DFT results

Q: What does DFT-r2SCAN give for hexagonal BaNi2In (space group P63/mmc)?
A: The plasma frequency is 3.82 eV, the rms Fermi velocity is 4.34 ×10⁵ m/s, the resistivity times mean free path is 15.8 ×10⁻¹⁶ Ω m², the lowest plasma frequency is 1.75 eV, the highest plasma frequency is 4.52 eV and the resistivity times mean free path along best axis is 11.8 ×10⁻¹⁶ Ω m².

Q: What does DFT-r2SCAN give for tetragonal Ca3AgAu2 (space group P4/mmm)?
A: The plasma frequency is 6.12 eV, the rms Fermi velocity is 7.01 ×10⁵ m/s, the resistivity times mean free path is 10.2 ×10⁻¹⁶ Ω m², the lowest plasma frequency is 6.11 eV, the highest plasma frequency is 6.12 eV and the resistivity times mean free path along best axis is 10.1 ×10⁻¹⁶ Ω m².

Q: What does DFT-r2SCAN give for tetragonal Sr2Pt3AuAl4 (space group P-4m2)?
A: The plasma frequency is 4.66 eV, the rms Fermi velocity is 5.79 ×10⁵ m/s, the resistivity times mean free path is 13.8 ×10⁻¹⁶ Ω m², the lowest plasma frequency is 3.52 eV, the highest plasma frequency is 5.13 eV and the resistivity times mean free path along best axis is 11.0 ×10⁻¹⁶ Ω m².

Task: estimate the DFT-r2SCAN result for tetragonal ordered Pd3In0.75Al0.25 (space group P4/mmm).
Answer: plasma frequency 4.74 eV, rms Fermi velocity 4.39 ×10⁵ m/s, resistivity times mean free path 11.6 ×10⁻¹⁶ Ω m², lowest plasma frequency 4.39 eV, highest plasma frequency 4.91 eV and resistivity times mean free path along best axis 10.8 ×10⁻¹⁶ Ω m²

Q: What does r²SCAN+U give for orthorhombic NdNiO3 (space group Pnma)?
A: The plasma frequency is 2.64 eV, the rms Fermi velocity is 4.87 ×10⁵ m/s, the resistivity times mean free path is 37.3 ×10⁻¹⁶ Ω m², the lowest plasma frequency is 2.62 eV, the highest plasma frequency is 2.66 eV and the resistivity times mean free path along best axis is 36.8 ×10⁻¹⁶ Ω m².

Q: What does DFT-r2SCAN give for tetragonal Sc5Co4Sn (space group P4/mmm)?
A: The plasma frequency is 3.73 eV, the rms Fermi velocity is 5.37 ×10⁵ m/s, the resistivity times mean free path is 20.8 ×10⁻¹⁶ Ω m², the lowest plasma frequency is 2.21 eV, the highest plasma frequency is 4.30 eV and the resistivity times mean free path along best axis is 15.6 ×10⁻¹⁶ Ω m².

Task: estimate the r²SCAN+rVV10 result for trigonal Au3Bi5Sb (space group P31m).
Answer: plasma frequency 6.87 eV, rms Fermi velocity 10.3 ×10⁵ m/s, resistivity times mean free path 11.4 ×10⁻¹⁶ Ω m², lowest plasma frequency 6.19 eV, highest plasma frequency 7.19 eV and resistivity times mean free path along best axis 10.7 ×10⁻¹⁶ Ω m²

Task: estimate the DFT-r2SCAN result for tetragonal LaRuIn5 (space group P4/mmm).
Answer: plasma frequency 4.22 eV, rms Fermi velocity 6.53 ×10⁵ m/s, resistivity times mean free path 18.8 ×10⁻¹⁶ Ω m², lowest plasma frequency 3.78 eV, highest plasma frequency 4.42 eV and resistivity times mean free path along best axis 16.8 ×10⁻¹⁶ Ω m²

Task: estimate the DFT-r2SCAN result for cubic Sr2Pd6Ge (space group Fm-3m).
Answer: plasma frequency 2.11 eV, rms Fermi velocity 2.94 ×10⁵ m/s and resistivity times mean free path 42.8 ×10⁻¹⁶ Ω m²

Task: estimate the DFT-r2SCAN result for tetragonal Ni9Sn2S2 (space group I-4m2).
Answer: plasma frequency 3.05 eV, rms Fermi velocity 3.01 ×10⁵ m/s, resistivity times mean free path 16.7 ×10⁻¹⁶ Ω m², lowest plasma frequency 1.89 eV, highest plasma frequency 3.49 eV and resistivity times mean free path along best axis 12.8 ×10⁻¹⁶ Ω m²

Task: estimate the DFT-r2SCAN result for orthorhombic Mg2Pd3Zn2 (space group Cmmm).
Answer: plasma frequency 6.24 eV, rms Fermi velocity 9.04 ×10⁵ m/s, resistivity times mean free path 12.6 ×10⁻¹⁶ Ω m², lowest plasma frequency 5.61 eV, highest plasma frequency 7.27 eV and resistivity times mean free path along best axis 11.1 ×10⁻¹⁶ Ω m²

Q: What does DFT-r2SCAN give for tetragonal CoRu2B2 (space group P4/mbm)?
A: The plasma frequency is 2.81 eV, the rms Fermi velocity is 2.34 ×10⁵ m/s, the resistivity times mean free path is 16.0 ×10⁻¹⁶ Ω m², the lowest plasma frequency is 2.56 eV, the highest plasma frequency is 3.24 eV and the resistivity times mean free path along best axis is 12.4 ×10⁻¹⁶ Ω m².

Task: estimate the DFT-r2SCAN result for orthorhombic MgHfZnIn (space group Pmmm).
Answer: plasma frequency 4.66 eV, rms Fermi velocity 7.10 ×10⁵ m/s, resistivity times mean free path 17.2 ×10⁻¹⁶ Ω m², lowest plasma frequency 4.50 eV, highest plasma frequency 4.82 eV and resistivity times mean free path along best axis 16.3 ×10⁻¹⁶ Ω m²

Task: estimate the DFT-r2SCAN result for Zr5Sn2C3 (space group R-3m).
Answer: plasma frequency 4.37 eV, rms Fermi velocity 6.80 ×10⁵ m/s, resistivity times mean free path 18.3 ×10⁻¹⁶ Ω m², lowest plasma frequency 2.74 eV, highest plasma frequency 4.99 eV and resistivity times mean free path along best axis 14.3 ×10⁻¹⁶ Ω m²

Task: estimate the DFT-r2SCAN result for Y3Pd4Ge4 (space group Immm).
Answer: plasma frequency 2.98 eV, rms Fermi velocity 3.36 ×10⁵ m/s, resistivity times mean free path 21.5 ×10⁻¹⁶ Ω m², lowest plasma frequency 2.65 eV, highest plasma frequency 3.44 eV and resistivity times mean free path along best axis 17.9 ×10⁻¹⁶ Ω m²

Q: What does DFT-r2SCAN give for orthorhombic Mg2Cu3 (space group Cmce)?
A: The plasma frequency is 6.69 eV, the rms Fermi velocity is 8.58 ×10⁵ m/s, the resistivity times mean free path is 9.93 ×10⁻¹⁶ Ω m², the lowest plasma frequency is 5.74 eV, the highest plasma frequency is 7.75 eV and the resistivity times mean free path along best axis is 7.83 ×10⁻¹⁶ Ω m².

Q: What does DFT-r2SCAN give for CoIr5 (space group C2/m)?
A: The plasma frequency is 5.65 eV, the rms Fermi velocity is 4.28 ×10⁵ m/s, the resistivity times mean free path is 7.30 ×10⁻¹⁶ Ω m², the lowest plasma frequency is 4.21 eV, the highest plasma frequency is 7.33 eV and the resistivity times mean free path along best axis is 4.70 ×10⁻¹⁶ Ω m².

Task: estimate the DFT-r2SCAN result for monoclinic Pd3Au4Zn (space group C2/m).
Answer: plasma frequency 5.49 eV, rms Fermi velocity 7.24 ×10⁵ m/s, resistivity times mean free path 12.7 ×10⁻¹⁶ Ω m², lowest plasma frequency 4.65 eV, highest plasma frequency 5.92 eV and resistivity times mean free path along best axis 10.7 ×10⁻¹⁶ Ω m²

Q: What does DFT-r2SCAN give for Ni5Si2P3 (space group Pbca)?
A: The plasma frequency is 2.52 eV, the rms Fermi velocity is 3.18 ×10⁵ m/s, the resistivity times mean free path is 26.6 ×10⁻¹⁶ Ω m², the lowest plasma frequency is 1.68 eV, the highest plasma frequency is 3.29 eV and the resistivity times mean free path along best axis is 17.1 ×10⁻¹⁶ Ω m².

Q: What does DFT-r2SCAN give for tetragonal RhAu4 (space group I4/m)?
A: The plasma frequency is 4.29 eV, the rms Fermi velocity is 5.34 ×10⁵ m/s, the resistivity times mean free path is 15.5 ×10⁻¹⁶ Ω m², the lowest plasma frequency is 4.03 eV, the highest plasma frequency is 4.41 eV and the resistivity times mean free path along best axis is 14.9 ×10⁻¹⁶ Ω m².

Q: What does DFT-r2SCAN give for orthorhombic Ti11Ni4Zn9 (space group Cmmm)?
A: The plasma frequency is 2.38 eV, the rms Fermi velocity is 2.25 ×10⁵ m/s, the resistivity times mean free path is 21.7 ×10⁻¹⁶ Ω m², the lowest plasma frequency is 1.30 eV, the highest plasma frequency is 3.56 eV and the resistivity times mean free path along best axis is 10.7 ×10⁻¹⁶ Ω m².

Q: What does DFT-r2SCAN give for rhombohedral ScZr3Mo8 (space group R3m)?
A: The plasma frequency is 4.75 eV, the rms Fermi velocity is 5.41 ×10⁵ m/s, the resistivity times mean free path is 12.5 ×10⁻¹⁶ Ω m², the lowest plasma frequency is 4.30 eV, the highest plasma frequency is 4.96 eV and the resistivity times mean free path along best axis is 11.6 ×10⁻¹⁶ Ω m².

Q: What does r²SCAN+rVV10 give for monoclinic AuGeTe3 (space group C2/m)?
A: The plasma frequency is 2.50 eV, the rms Fermi velocity is 5.07 ×10⁵ m/s, the resistivity times mean free path is 42.1 ×10⁻¹⁶ Ω m², the lowest plasma frequency is 1.12 eV, the highest plasma frequency is 3.17 eV and the resistivity times mean free path along best axis is 28.6 ×10⁻¹⁶ Ω m².

Task: estimate the DFT-r2SCAN result for monoclinic Ca2Ir2Sn3 (space group C2/m).
Answer: plasma frequency 3.87 eV, rms Fermi velocity 6.03 ×10⁵ m/s, resistivity times mean free path 21.1 ×10⁻¹⁶ Ω m², lowest plasma frequency 3.32 eV, highest plasma frequency 4.30 eV and resistivity times mean free path along best axis 18.3 ×10⁻¹⁶ Ω m²

Q: What does DFT-r2SCAN give for orthorhombic BaPd3Sb (space group Imma)?
A: The plasma frequency is 2.76 eV, the rms Fermi velocity is 4.78 ×10⁵ m/s, the resistivity times mean free path is 32.8 ×10⁻¹⁶ Ω m², the lowest plasma frequency is 2.44 eV, the highest plasma frequency is 3.05 eV and the resistivity times mean free path along best axis is 28.8 ×10⁻¹⁶ Ω m².

Task: estimate the DFT-r2SCAN result for Ti3TaMo (space group C2/m).
Answer: plasma frequency 3.47 eV, rms Fermi velocity 2.57 ×10⁵ m/s, resistivity times mean free path 11.3 ×10⁻¹⁶ Ω m², lowest plasma frequency 2.30 eV, highest plasma frequency 4.50 eV and resistivity times mean free path along best axis 7.01 ×10⁻¹⁶ Ω m²

Q: What does DFT-r2SCAN give for monoclinic Ba3ZnSn3 (space group C2/m)?
A: The plasma frequency is 0.97 eV, the rms Fermi velocity is 3.26 ×10⁵ m/s, the resistivity times mean free path is 180 ×10⁻¹⁶ Ω m², the lowest plasma frequency is 0.71 eV, the highest plasma frequency is 1.25 eV and the resistivity times mean free path along best axis is 117 ×10⁻¹⁶ Ω m².

Q: What does DFT-r2SCAN give for La3Pt8Bi (space group R3m)?
A: The plasma frequency is 1.98 eV, the rms Fermi velocity is 2.55 ×10⁵ m/s, the resistivity times mean free path is 35.2 ×10⁻¹⁶ Ω m², the lowest plasma frequency is 1.89 eV, the highest plasma frequency is 2.02 eV and the resistivity times mean free path along best axis is 34.4 ×10⁻¹⁶ Ω m².

Q: What does DFT-r2SCAN give for orthorhombic CaRh2Ga3 (space group Cmcm)?
A: The plasma frequency is 3.81 eV, the rms Fermi velocity is 4.89 ×10⁵ m/s, the resistivity times mean free path is 18.5 ×10⁻¹⁶ Ω m², the lowest plasma frequency is 3.38 eV, the highest plasma frequency is 4.17 eV and the resistivity times mean free path along best axis is 15.6 ×10⁻¹⁶ Ω m².

Task: estimate the DFT-r2SCAN result for Ba3Ta2O7 (space group I4/mmm).
Answer: plasma frequency 3.39 eV, rms Fermi velocity 5.45 ×10⁵ m/s, resistivity times mean free path 24.1 ×10⁻¹⁶ Ω m², lowest plasma frequency 1.30 eV, highest plasma frequency 4.05 eV and resistivity times mean free path along best axis 17.0 ×10⁻¹⁶ Ω m²

Task: estimate the DFT-r2SCAN result for monoclinic V2Ni6Pt (space group C2/m).
Answer: plasma frequency 2.85 eV, rms Fermi velocity 2.06 ×10⁵ m/s, resistivity times mean free path 13.6 ×10⁻¹⁶ Ω m², lowest plasma frequency 2.34 eV, highest plasma frequency 3.26 eV and resistivity times mean free path along best axis 10.7 ×10⁻¹⁶ Ω m²

Q: What does DFT-r2SCAN give for BaMg12Au6 (space group R-3m)?
A: The plasma frequency is 4.10 eV, the rms Fermi velocity is 6.18 ×10⁵ m/s, the resistivity times mean free path is 19.2 ×10⁻¹⁶ Ω m², the lowest plasma frequency is 4.08 eV, the highest plasma frequency is 4.13 eV and the resistivity times mean free path along best axis is 19.1 ×10⁻¹⁶ Ω m².